We ran r2SCAN meta-GGA on Y2NpO6 in Immm and found that its Np spin moment magnitude (with SOC) is 0.99 Bohr magnetons and its net spin magnetisation including spin-orbit coupling is 0.96 μB per formula unit.
We ran r2SCAN meta-GGA on MoRu3 in P-6m2 and found that its formation energy from the elements is 0.1 eV per atom.
We ran r²SCAN+rVV10 on monoclinic Ba6BiSb2As in P21/c and found that its computed direct band gap is 0.97 eV and its bandgap calculated with spin–orbit coupling (SOC) is 0.74 eV.
When hexagonal magnesium monosulfide (MgS) in P63mc is calculated with r2SCAN meta-GGA, the electron band mass is 0.29 m_e.